Calculated properties

In5GaTe6, 2D form by HSE06@PBE → electron affinity 3.7 eV